First-principles data

formula & space group & theory & L* & a* & b* value & chroma C* \\
\hline
LaPd₂Sn₂ & C2/m & r2SCAN meta-GGA & 72 & 6 & 9 & 11 \\
BaMgAuAl₂ & Imm2 & r2SCAN meta-GGA & 82 & -2 & 3 & 4 \\
La2Pt6CuB & R-3m & r2SCAN meta-GGA & 79 & -1 & 7 & 7 \\
Mg2PtGe & P21/m & r2SCAN meta-GGA & 73 & 8 & -2 & 9 \\